First-principles data

CH3C(CH3)CH3(ads) → CH3C(CH2)CH3(ads) + H(ads) on the Ru(10-11) surface by RPBE//rev-vdW-DF2 -> transition-state energy relative to the adsorbed reactant 0.07 eV
the reaction CCHCHC(C)O* → CHCHC* + CCO* on Rh(211) by RPBE//rev-vdW-DF2 -> transition-state energy relative to the adsorbed reactant 0.87 eV